First-principles data

1. Ba4LaMn3O12 (space group R-3m), at 300 K: r2SCAN+U (remark: metallic, and in good metals electrons carry most of the heat; the lattice part leaves out scattering by electrons, so may be too high) lattice contribution to the thermal conductivity parallel to a 1.3 W/m·K, κ_lat (b axis) 1.3 W/m·K, κph ∥ c 1.3 W/m·K